{"formula": "cubic SiC (3C, F-43m) with 6.25% of the silicon atoms replaced by zinc (3.0×10²¹ cm⁻³)", "case": "neutral dopants arranged periodically, fixed undoped r2SCAN cell, without spin-orbit interaction", "xc": "HSE06 on r²SCAN geometries", "remark": "not checked against measurements; unreliable, as the coarse k-mesh may polarize the carriers falsely; its carriers are neither clearly free nor bound", "difference in conduction band edge energy between spin channels (minority minus majority) [eV]": 0.032}